Calculated properties

crystal & system & method & remark & result \\
\hline
amorphous HfO2 (6.7 OH per nm²) after chemisorption of Ru(C6H6)(chd) as O-Ru(C6H6)(chd·H)* at O-H* sites, with no ligand released & H2 adsorbed, lateral cell area: 1.19 nm² & transition-state theory on ωB97M-V//r2SCAN+rVV10 & not checked against measurements; one patch of a glass that a learned potential made & Arrhenius desorption activation energy of the intact molecule at 250 °C 0.04 eV; log10(k_des/s⁻¹) for molecular desorption at 150 °C 12.2; log10(k_des/s⁻¹) for molecular desorption at 250 °C 12.4; log10(k_des/s⁻¹) for molecular desorption at 350 °C 12.4; log10(k_des/s⁻¹) for molecular desorption at 450 °C 12.4 \\
amorphous Ta2O5 with 4.7 OH per nm², carrying the product of Mo(cht)(CO)3 → Mo(cht)(CO)2* + CO & reaction Mo(cht)(CO)2* + H2 → Mo(cht)(CO)2(H2) (which leaves the surface), 1.27 nm² cell, gas at 10 Pa & transition-state theory on optB88-vdW//r2SCAN+rVV10 & not checked against measurements; one patch of a glass that a learned potential made; the slab has a lower form & Arrhenius activation energy of the surface reaction starting from the adsorbed state at 250 °C 0.80 eV; log10(k/s⁻¹) from the adsorbed state at 250 °C 5.0; log10 of the reverse rate constant in s⁻¹ at 250 °C 10.3; kB T² d ln k_des/dT for the gaseous product at 250 °C 1.15 eV; log10 of the rate coefficient for desorption of the gaseous product in s⁻¹ at 250 °C 7.7; decadic logarithm of the reaction probability per incident molecule at 250 °C -11.3 \\
clean TiN(100) & H2 adsorbed on a full inhibitor layer of hexafluoroacetylacetone (enol) (bound by Hhfac → C5HO2F6* + ½ H2; 2.8 per nm²), lateral cell area 1.78 nm², under 10 Pa of gas & transition-state theory on optB88-vdW//r2SCAN+rVV10 & r2SCAN+rVV10 missed its lab check on layers' densities and losses & log10 of the equilibrium fractional coverage of the molecular (non-dissociated) precursor state at 250 °C, ignoring its reactions -8.5 \\
non-crystalline SiO2 with 4.1 surface OH groups per square nanometer & reaction O-H* + Ir(MeCp)(chd) → O-Ir(chd)* + MeCpH (Ir(MeCp)(chd) = (1,3-cyclohexadiene)(methylcyclopentadienyl)iridium), lateral cell area 1.45 nm², under 10 Pa of gas & transition-state theory on r2SCAN+rVV10 & this method missed its lab check on sticking probabilities; a lower path may exist; one patch of a glass that a learned potential made; the slab has a lower form & Arrhenius activation energy of the surface reaction starting from the adsorbed state at 250 °C 1.72 eV; log10 of the prefactor of the reaction from the adsorbed state in s⁻¹ at 250 °C 13.2; log10(k/s⁻¹) from the adsorbed state at 250 °C -3.4; log10 of the reverse rate constant in s⁻¹ at 250 °C 3.8; decadic logarithm of the reaction probability per incident molecule at 250 °C -11.7 \\
clean ruthenium (0001) surface & reaction Si(OH)(OtBu)3 → C12H27O4Si* + H* (by O-H scission; Si(OH)(OtBu)3 = tris(tert-butoxy)(hydroxy)silane) at a full inhibitor layer of butanethiol (bound by BuSH → C4H9S* + ½ H2; 5.7 per nm²), lateral cell area 1.57 nm², under 10 Pa of gas & transition-state theory on optB88-vdW//r2SCAN+rVV10 & not checked against measurements; a surface atom is drawn up, over an unknown barrier; from a constrained structure, not a true saddle; the final products' energy is unknown; with estimated vibrations & log₁₀ of the net reaction rate per surface site (s⁻¹) at 150 °C, side reactions ignored -73.7; log₁₀ of the net reaction rate per surface site (s⁻¹) at 250 °C, side reactions ignored -60.1; log₁₀ of the net reaction rate per surface site (s⁻¹) at 350 °C, side reactions ignored -50.8 \\
clean molybdenum (110) surface & reaction [C6H6N]* + MoF6 → F* + [C6H6N]MoF5* at a full inhibitor layer of aniline (bound by aniline → C6H6N* + ½ H2; 2.6 per nm²), lateral cell area: 1.54 nm² & optB88-vdW//r2SCAN+rVV10 & not checked against measurements & saddle-point energy relative to the isolated reactants -1.15 eV; reaction energy before product desorption, relative to the separated reactants -1.51 eV \\
clean copper (111) surface & reaction Co(CO)3(NO) → Co(CO)2(NO)* + CO* at a full inhibitor layer of aniline (bound by aniline → C6H6N* + ½ H2; 5.4 per nm²), less one molecule per cell,, lateral cell area: 1.48 nm² & optB88-vdW//r2SCAN+rVV10 & not checked against measurements; the top may be a constrained point on the way into the layer & saddle-point energy relative to the isolated reactants 1.48 eV; activation barrier from the adsorbed state 1.87 eV; change in transition-state energy due to the inhibitor (inhibited − uninhibited, most favorable site on each) 1.91 eV \\
clean tungsten (110) surface & reaction [C4H9S]* + MoCp2H2 → H* + [C4H9S]MoH(C5H5)2 (MoCp2H2 = bis(cyclopentadienyl)dihydridomolybdenum) at a full inhibitor layer of butanethiol (bound by BuSH → C4H9S* + ½ H2; 6.1 per nm²), lateral cell area: 1.48 nm² & r2SCAN+rVV10 & not checked against measurements; from a constrained structure, not a true saddle & saddle-point energy relative to the isolated reactants 6.04 eV; activation barrier from the adsorbed state 6.40 eV \\
monoclinic ZrO2(-111), hydroxylated (4.5 bridging OH per nm²) & reaction O-H* + Ru(EtCp)(dmpd) → O-Ru(EtCp)* + Hdmpd (Ru(EtCp)(dmpd) = (2,4-dimethylpentadienyl)(ethylcyclopentadienyl)ruthenium), lateral cell area 1.33 nm², under 10 Pa of gas & transition-state theory on ωB97M-V//r2SCAN+rVV10 & r2SCAN+rVV10 missed its lab check on sticking probabilities & Arrhenius activation energy of the surface reaction starting from the adsorbed state at 250 °C 1.59 eV; log10(k/s⁻¹) from the adsorbed state at 250 °C -1.1; log10 of the reverse rate constant in s⁻¹ at 250 °C 6.9; decadic logarithm of the reaction probability per incident molecule at 250 °C -9.3 \\
bare cubic-phase TaN(100) with a distortion & reaction HfCp(NMe2)3 → Hf(C5H5)(NMe2)2* + NMe2* (HfCp(NMe2)3 = (cyclopentadienyl)tris(dimethylamido)hafnium), lateral cell area 1.54 nm², under 10 Pa of gas & transition-state theory on r2SCAN+rVV10 & this method missed its lab check on sticking probabilities; a structure isn't fully relaxed; includes a rearrangement of the surface; the ideal slab's distortion is peculiar to this cell & Arrhenius activation energy of the surface reaction starting from the adsorbed state at 250 °C 0.56 eV; log10 of the prefactor of the reaction from the adsorbed state in s⁻¹ at 250 °C 13.3; log10(k/s⁻¹) from the adsorbed state at 250 °C 7.9 \\
amorphous MoO3 with 4.1 OH/nm² (model of the native oxide on Mo) & reaction O-H* + Ru(EtCp)2 → O-Ru(EtCp)* + EtCpH (Ru(EtCp)2 = bis(ethylcyclopentadienyl)ruthenium) at a full inhibitor layer of pyridine (bound by pyridine → C5H4N* + H*; 2.0 per nm²), less one molecule per cell,, lateral cell area 1.46 nm², under 10 Pa of gas & transition-state theory on optB88-vdW//r2SCAN+rVV10 & not checked against measurements; a structure isn't fully relaxed; from a constrained structure, not a true saddle; one patch of a glass that a learned potential made; with estimated vibrations & Arrhenius activation energy of the surface reaction starting from the adsorbed state at 250 °C 0.99 eV; log10(k/s⁻¹) from the adsorbed state at 250 °C 3.7; log10 of the reverse rate constant in s⁻¹ at 250 °C 11.6; decadic logarithm of the reaction probability per incident molecule at 250 °C -7.8 \\
clean TiC(100) & reaction RuCp2 → Ru(C5H5)* + C5H5* (RuCp2 = bis(cyclopentadienyl)ruthenium), lateral cell area 1.21 nm², under 10 Pa of gas & transition-state theory on r2SCAN+rVV10 & this method missed its lab check on sticking probabilities; a lower path may exist; a structure isn't fully relaxed; the path was followed in a higher electronic state; with estimated vibrations & log₁₀ of the net reaction rate per surface site (s⁻¹) at 150 °C, side reactions ignored -17.4; log₁₀ of the net reaction rate per surface site (s⁻¹) at 250 °C, side reactions ignored -14.0; log₁₀ of the net reaction rate per surface site (s⁻¹) at 350 °C, side reactions ignored -11.7; log₁₀ of the net reaction rate per surface site (s⁻¹) at 450 °C, side reactions ignored -10.1 \\
amorphous Al2O3 with 7.2 OH per nm², carrying the product of O-H* + MoCp2H2 → O-MoH2(C5H5)* + CpH & reaction MoH2(C5H5)* + H2 → MoH3(C5H5)* + H* (with that H on an atom that held the fragment), lateral cell area 1.11 nm², under 10 Pa of gas & transition-state theory on optB88-vdW//r2SCAN+rVV10 & not checked against measurements; one patch of a glass that a learned potential made; the slab has a lower form & Arrhenius activation energy of the surface reaction starting from the adsorbed state at 250 °C 1.20 eV; log10(k/s⁻¹) from the adsorbed state at 250 °C -1.3; log10 of the reverse rate constant in s⁻¹ at 250 °C 9.2; log10 of the site-normalized forward reaction rate in s⁻¹ at 250 °C, treating the reaction as irreversible -8.5 \\
H-terminated Ge(100)-(2×1), one H per surface dimer atom & reaction Ge-H* + MoF6 → Ge-F* + MoHF5, lateral cell area: 1.28 nm² & HSE06-D3(BJ)//r2SCAN+rVV10 & not checked against measurements & reaction energy before product desorption, relative to the separated reactants -0.03 eV; ΔEr for non-interacting reactants going to non-interacting products 0.74 eV; by-product desorption energy 0.77 eV \\
Cu2O(100) with 5.6 bridging OH per nm² (a model of copper's native oxide) & reaction O-[C6H11]* + HfCl4 → O-HfCl3* + [C6H11]Cl at a full inhibitor layer of 3-hexyne (bound by hexyne + H* → C6H11*; 2.8 per nm²), 1.43 nm² cell, gas at 10 Pa & transition-state theory on r2SCAN+rVV10 & not checked against measurements; a higher saddle may lie on the way; an unconfirmed saddle; other bonds change too; the separated products may be too high; with estimated vibrations & log₁₀ of the net reaction rate per surface site (s⁻¹) at 150 °C, side reactions ignored -23.2; log₁₀ of the net reaction rate per surface site (s⁻¹) at 250 °C, side reactions ignored -16.4; log₁₀ of the net reaction rate per surface site (s⁻¹) at 350 °C, side reactions ignored -13.4 \\
bare Mo(110) versus α-cristobalite SiO2(101) with 4.9 NH2 per nm² & initial uptake of Mo(CO)6 with no inhibitor, precursor partial pressure 10 Pa & transition-state theory on r2SCAN+rVV10 (no better than guessing on published processes) & this method missed its lab check on sticking probabilities; first steps on ideal surfaces, not a film's selectivity; the slab has a lower form; this approach missed its lab check on selectivity; uptake on Mo(110) may be too high & log10 of the uptake rate on Mo(110) over that on aminated cristobalite (150 °C) 12.1; log10 of the uptake rate on Mo(110) over that on aminated cristobalite (250 °C) 10.6; log10 of the uptake rate on Mo(110) over that on aminated cristobalite (350 °C) 9.5 \\
amorphous Si2N2O functionalized with NH2 at 1.7/nm², OH at 3.4/nm² and NH at 3.4/nm² & tetrakis(dimethylamido)hafnium adsorbed on a full inhibitor layer of (dimethylamino)trimethylsilane (bound by SiMe3(NMe2) + H* → SiC3H9* + C2H7N; 2.5 per nm²), lateral cell area: 1.18 nm² & transition-state theory on optB88-vdW//r2SCAN+rVV10 & not checked against measurements; one patch of a glass that a learned potential made; the slab has a lower form; with estimated vibrations & log10(k_des/s⁻¹) for molecular desorption at 150 °C 9.3; log10(k_des/s⁻¹) for molecular desorption at 250 °C 11.2; log10(k_des/s⁻¹) for molecular desorption at 350 °C 12.4 \\
a-Si3N4 slab terminated by NH2 (4.3 nm⁻²) and NH (4.3 nm⁻²) & Mo(C6H6)2 adsorbed on a full inhibitor layer of acetylacetone (enol) (bound by Hacac + NH2* → C5H7O2* + NH3; 3.4 per nm²), lateral cell area 1.16 nm², under 10 Pa of gas & transition-state theory on r2SCAN+rVV10 & not checked against measurements; a structure isn't fully relaxed; one patch of a glass that a learned potential made; the slab has a lower form; with estimated vibrations & log10 of the equilibrium fractional coverage of the molecular (non-dissociated) precursor state at 250 °C, ignoring its reactions -7.4 \\
(NH2 + H)/Si(100)-(2×1) (1 NH2 and 1 H per dimer, all NH2 on the same side of the row) & reaction N-H* + HfCp(NMe2)3 → N-Hf(C5H5)(NMe2)2* + HNMe2 (HfCp(NMe2)3 = (cyclopentadienyl)tris(dimethylamido)hafnium), lateral cell area 1.18 nm², under 10 Pa of gas & transition-state theory on r2SCAN+rVV10 & this method missed its lab check on sticking probabilities & Arrhenius activation energy of the surface reaction starting from the adsorbed state at 250 °C 0.44 eV; log10 of the prefactor of the reaction from the adsorbed state in s⁻¹ at 250 °C 10.4; log10(k/s⁻¹) from the adsorbed state at 250 °C 6.2; log10 of the reverse rate constant in s⁻¹ at 250 °C 8.6; decadic logarithm of the reaction probability per incident molecule at 250 °C -6.8 \\